Computed values

With DFT-r2SCAN, we obtain for Ti replacing Zr (TiZr) in t-zirconium oxide (remark: this charge state isn't settled) a d_min(Ti–O), q = -3 of 2.08 Å and a titanium displacement from the lattice site in the -3 charge state of 0.27 Å.